compound  symmetry  system  theory  remark  result
Ta2NbWC2  P3m1  (11-20) surface, 9.3 Å film  r2SCAN+SOC  -  work function 3.70 eV
Sc5Ti3N8 (scandium titanium nitride)  R-3m  Sc-site In (In_Sc) (site 1 of 3), 20% In doping  mBEEF  -  density of states within about 0.4 eV of the Fermi level 0.262 states/eV per atom
SrIrZnO5 (strontium iridium zinc oxide)  C2/c  Zn-site Ga (Ga_Zn), sublattice concentration 1/4  BEEF-vdW  doubtful: it includes the strain energy of another functional's geometry  substitution energy -1.77 eV
GdAu2Si2 (gadolinium gold silicide)  I4/mmm  (1 0 0) slab, film thickness 8.5 Å  DFT (PBEsol)  -  net moment 1.42 μB/atom
SrGeSe3  C2/m  -  HSE06 hybrid DFT  -  calculated widest gap near the Fermi level 2.023 eV; calculated gap between filled and empty levels 2.023 eV
IrRhZnAl intermetallic  F-43m  -  PET-OMAD-S (machine-learned potential)  -  volume 13.2 Å³/atom
Hf3Zn3N (hafnium zinc nitride)  Fd-3m  Zn-site Fe (Fe_Zn) (6-fold site), sublattice concentration 1/12  TM  doubtful: it includes the strain energy of another functional's geometry  substitution energy 0.56 eV
La3In5 intermetallic  Cmcm  In-site Ga (Ga_In) (site 2 of 3), 5% Ga doping  r2SCAN+SOC  -  density of states within about 0.4 eV of the Fermi level 0.682 states/eV per atom
MgZn3S4 (magnesium zinc sulfide)  Cm  (0 1 0) slab, film thickness 7.7 Å  HISS  -  electron affinity 2.90 eV
IrNiCuAl intermetallic  -  (110) film, approximately 8 Å thick  HSE06 hybrid DFT  -  work function 4.85 eV
Ge5Si3  P-4m2  Ge-site In (In_Ge) (site 3 of 3), sublattice concentration 1/20  DFT (PBEsol)  -  substitution energy 0.73 eV
Ti3VC2 (titanium vanadium carbide)  P63/mmc  neutral N at an interstitial site (N_i), pure-element reservoirs, 48-atom supercell  HSE06 hybrid DFT  doubtful: it includes the strain energy of another functional's geometry  defect formation energy -4.68 eV
CaRuP (calcium ruthenium phosphide)  -  (100) film, slab thickness of about 12 Å, indexed in the ordered cell, Ca atoms nearest the surface replaced with La  HSE06 hybrid DFT  -  work function 2.72 eV
SrNi4P2 (strontium nickel phosphide)  P42/mnm  (0 0 1) slab, film thickness 5.2 Å  HSE06 hybrid DFT  -  work function 3.31 eV
Bi2Pd intermetallic  Fm-3m  (1 1 0) slab, film thickness 14.3 Å  r2SCAN meta-GGA  -  mean distance to the nearest neighbour 2.876 Å; distance between the film's outermost nuclei 12.08 Å; shortest distance between two atoms 2.785 Å
VRuCoSi3  R3m  neutral H interstitial, 24-atom cell  rev-vdW-DF2  -  density of states within about 0.4 eV of the Fermi level 0.532 states/eV per atom